At the DFT-HSE06 level, RhSCl (space group P-3m1, no. 164) shows a mean intralayer hole effective mass with the HSE06 hybrid functional of 1.10 m0.
According to DFT-HSE06, platinum(IV) sulfate (space group P-3, no. 147) has a mean intralayer hole effective mass with the HSE06 hybrid functional of 4.48 m0.